First-principles data

harmonic transition-state theory on rev-vdW-DF2 predicts that the reaction Hf(NH2)I2* → Hf(NH2)I* + I* on Hf/N-terminated HfN(100) (remark: this method missed its lab check on barriers) has a log10 of the forward rate coefficient in s⁻¹ at 200 °C of 11.4, a log10 of the forward rate coefficient in s⁻¹ at 300 °C of 11.5 and a log10 of the forward rate coefficient in s⁻¹ at 400 °C of 11.7.

r²SCAN gives the hydrogen-boron pair (H_i–B_Mg) in magnesium oxide (charge +2, Cs symmetry, local vibrational mode: the 6th highest of 7) (remark: its lab check passed, but had no case like this) a vibrational frequency in the harmonic approximation of 760 cm⁻¹ and an ω_harm (defect B: ¹¹B → ¹⁰B) of 782 cm⁻¹.

RPBE gives chlorine incorporated on the ruthenium sublattice at the Σ5 (310) symmetric tilt grain boundary about [001] in CsCl-type RuAl (1.18 solute atoms per nm²) (remark: not checked against measurements) a segregation energy at the most favourable site relative to the corresponding bulk RuAl site, negative if bound of -1.58 eV.

rev-vdW-DF2 gives HNEtMe adsorbed on bare cubic TaN(100), distorted (coverage 0.65 per nm², intact) (remark: the thin slab distorts; the surface is metastable, as it has a lower form) a length of the shortest adsorbate-to-surface N-Ta bond of 2.36 Å.

RPBE predicts that the Si adatom on Mo/Si-terminated A15 Mo3Si(211) (ideal cut, lowest-energy termination) (remark: not checked against measurements; this ideal face wouldn't be stable in equilibrium) has an effective formation energy at 300 °C relative to the stoichiometric bulk crystal of -0.52 eV.

r2SCAN+rVV10 predicts that Si(nPr)(OMe)3 adsorbed on Si(100)-(2×1), with one Cl on each dimer atom (coverage 0.42 per nm², intact) has a shortest nonbonded distance from O of the adsorbed species to Cl of the substrate surface of 3.03 Å.

r²SCAN gives the silicon-carbon pair (Si_Hf–C_O) in monoclinic hafnium oxide [No. 14] (charge +2, on the O site with 3 Hf at 2.04 to 2.14 Å, atom: C with 2 O at 1.44 to 1.48 Å, 1 Si at 1.84 Å and 1 Hf at 2.41 Å, part of the defect) a ground-state Bader charge of C of -0.12 e.

ωB97M-V//r2SCAN+rVV10 predicts that Zr(NEtMe)4 adsorbed on amorphous InGaZnO4 with 6.9 OH per nm² (coverage 0.43 per nm², reacted: ZrC12H33N4 (with H from the surface, on Ga and O)) (remark: not checked against measurements; one small patch, and a learned potential made the glass; the surface is metastable, as it has a lower form; other products may be lower) has a reactive chemisorption energy, gas-phase reference (negative = exothermic) of -3.95 eV.

r2SCAN + T-matrix and Boltzmann transport predicts that silicon-site arsenic in β-silicon nitride [No. 176] (charge -1, As relaxed off the site, like an interstitial beside a vacancy, no free-carrier scattering, 1e20 defects/cm³, averaged over directions) (remark: this method missed its lab check on dopants that give free carriers; the defect's scattering is probably a little low; may not be converged in the phonon mesh; this method makes the pure crystal's conductivity far too high) has an additional thermal resistivity at room temperature of 7.3 m K/kW.

DD-PBE0 on HSE06 geometries gives aluminum-site antimony in corundum (alumina) (charge -1, spin 1/2, about C3 symmetry) a total spin-up minus spin-down population of the Al atoms of 0.04 electrons, a total spin-up minus spin-down population of the O atoms of 0.42 electrons and a total spin-up minus spin-down population of the Sb atoms of 0.54 electrons.

PBE0-D3(BJ)/SMD//B3LYP-D4 predicts that the wet-etch reaction in which liquid water breaks the Si-Si bond of silicon modeled as a Si(OH)3-SiH3 cluster (6 further explicit waters, in pure water, associative path) (remark: this method missed its lab check; in ωB97M-V/SMD it lies below a neighboring minimum, so is no barrier from that side) has a Gibbs free energy of the first transition state (Si-O bond formation and H transfer) relative to the separated reactants at 25 °C of 67.6 kJ mol⁻¹.

r²SCAN predicts that vanadium diffusing interstitially in alpha-quartz silica [No. 154] (path: the lowest for long-range travel along one line, charge +2) (remark: the supercell may bias an open shell's anisotropy; not checked against measurements) has a slope of migration energy vs. tensile biaxial strain in the (001) plane of 16 meV/%, a lower limit over orientations of the slope of hopping barrier versus tensile strain, uniaxial loading along [100] of -30 meV/% and a largest (most positive) strain coefficient of the migration energy among orientations, under uniaxial tension along [100] of 34 meV/%.